Simulation summary

## gas-phase dissociative ionization e⁻ + PhNHMe → C7H8N⁺ (SMILES C[N]c1ccccc1) + H + 2 e⁻, parent molecule: N-methylaniline
r2SCAN-D4//ωB97X-D3(BJ) results
thermochemical threshold at 0 K: 11.25 eV

## gas-phase dissociative ionization e⁻ + AlCl(OiPr) → AlCl⁺ + OiPr + 2 e⁻
ωB97M-V//ωB97X-D3(BJ) results
remark: not checked against measurements
thermochemical threshold at 0 K: 11.95 eV

## gas-phase dissociative ionization e⁻ + Sb(SiMe3)3 → Sb(SiMe3)2⁺ + SiMe3 + 2 e⁻
PBE0-D3(BJ)//ωB97X-D3(BJ) results
remark: not checked against measurements; a ground state's spin is unsure
thermochemical threshold at 0 K: 9.81 eV

## gas-phase dissociative electron attachment e⁻ + Zn(OEt) → Zn + OEt⁻
B2GP-PLYP-D3(BJ)//ωB97X-D3(BJ) results
remark: not checked against measurements
thermochemical threshold at 0 K: -0.40 eV